clean NbN(100) surface after uptake of 10.3 H atoms/nm², 0.78 nm² supercell
functional: r2SCAN+rVV10
remark: a rebuilt layer, which a real surface needn't reach
work function: 4.14 eV
ΔWF vs. unmodified surface: 0.96 eV

niobium arsenide in I4_1md, isolated 2.95 nm thick (001) slab, asymmetric slab of 20 atomic layers, ordered F adlayer (8.3 atoms/nm²) on the Nb-terminated top surface
functional: RPBE on rescaled r2SCAN geometries
remark: this method missed its lab check on elements' work functions
average work function of the top and bottom surfaces: 5.27 eV

cobalt in P6_3/mmc, isolated 0.79 nm thick (0001) slab, 4 atomic layers thick, top surface covered by an ordered oxygen overlayer at 9.6 atoms nm⁻²
functional: RPBE on rescaled PBEsol geometries
remark: this method missed its lab check on elements' work functions
average work function of the top and bottom surfaces: 5.34 eV

Pt in Fm-3m, free-standing 1.13 nm thick (111) film, 5 atomic layers, with 7.5 N atoms/nm² adsorbed in an ordered layer on the top face
functional: RPBE on rescaled PBEsol geometries
remark: this method missed its lab check on elements' work functions
average work function of the top and bottom surfaces: 5.81 eV

HfSi2 in Cmcm, free-standing 1.18 nm thick (110) film, 20 atomic layers, both faces Si-terminated and cut 0.38 Å above the next Si layer
functional: PBEsol on rescaled r2SCAN geometries
remark: this method missed its lab check on elements' work functions
work function: 4.90 eV

adlayer of iPr-amd on Al-terminated Ni2Al3(10-11), 1.93 nm² cell, iPr-amd: N,N'-diisopropylacetamidinate
functional: rev-vdW-DF2
remark: a forced packing, past saturation
electron work function at a surface coverage of 2.6 nm⁻²: 2.96 eV
mean Bader charge per adsorbate at 2.6 per nm²: -1.25 e

hafnium nitride in Fm-3m, isolated 0.9 nm thick (100) slab, 4-atomic-layer-thick film
functional: DFT (r2SCAN)
remark: this method missed its lab check on elements' work functions
work function: 2.19 eV

NiSi in Pnma, free-standing 1.17 nm thick (010) film, 7 atomic layers, with 3.5 Cl atoms/nm² adsorbed in an ordered layer on the top face
functional: RPBE on rescaled r2SCAN geometries
remark: this method missed its lab check on elements' work functions
average work function of the top and bottom surfaces: 4.83 eV

ditantalum nitride in P-3m1, isolated 1.78 nm thick (10-10) slab, atomic layers: 20, termination: Ta on both faces, as-cut spacing to next Ta layer: 0.89 Å
functional: RPBE on rescaled r2SCAN geometries
remark: this method missed its lab check on elements' work functions
work function: 4.10 eV

Ta2Si in I4/mcm, free-standing 1.76 nm thick (101) film, 27 atomic layers, both faces Ta-terminated and cut 0.34 Å above the next Si layer
functional: DFT (r2SCAN)
remark: this method missed its lab check on elements' work functions
work function: 3.99 eV

clean ZrN(100) surface after uptake of 14.3 O atoms/nm², 0.84 nm² supercell
functional: RPBE//r2SCAN+rVV10
remark: a rebuilt layer, which a real surface needn't reach; the slab may be too thin
work function: 5.52 eV
ΔWF vs. unmodified surface: 3.39 eV

AuAl2 in Fm-3m, free-standing 0.96 nm diameter [100] nanowire, 24 atoms per repeat, as Al16Au8
functional: PBEsol on rescaled r2SCAN geometries
remark: this method missed its lab check on elements' work functions
work function: 4.46 eV

F/O/Ir(111) with θ_O = 0.25 ML (fcc, 2×2) and 23.6 F nm⁻², 1.02 nm² supercell
functional: rev-vdW-DF2//r2SCAN+rVV10
remark: a rebuilt layer, which a real surface needn't reach; r2SCAN+rVV10 missed its lab check on level shifts
work function: 8.21 eV
ΔWF vs. unmodified surface: 2.36 eV

initially bare RuAl(110), after adsorbing 16.0 Cl per nm², 1.00 nm² cell
functional: RPBE//r2SCAN+rVV10
remark: a rebuilt layer, which a real surface needn't reach; r2SCAN+rVV10 missed its lab check on level shifts; r2SCAN+rVV10's magnetism here may be an artefact
work function: 5.82 eV
ΔWF vs. unmodified surface: 1.24 eV

ScAl in Pm-3m, free-standing 1.26 nm diameter [111] nanowire, 38 atoms per repeat, as Al19Sc19
functional: PBEsol on rescaled r2SCAN geometries
remark: this method missed its lab check on elements' work functions; partly reconstructed from the ideal cut
work function: 3.54 eV

adlayer of MoCp on Si-terminated Mo5Si3(110), supercell area of 1.68 nm²
functional: rev-vdW-DF2
electron work function at a surface coverage of 2.4 nm⁻²: 4.06 eV
mean Bader charge per adsorbate at 2.4 per nm²: 0.18 e
electron work function at a surface coverage of 3.0 nm⁻²: 3.98 eV
mean Bader charge per adsorbate at 3.0 per nm²: 0.15 e
electron work function at a surface coverage of 3.6 nm⁻²: 3.69 eV
mean Bader charge per adsorbate at 3.6 per nm²: 0.13 e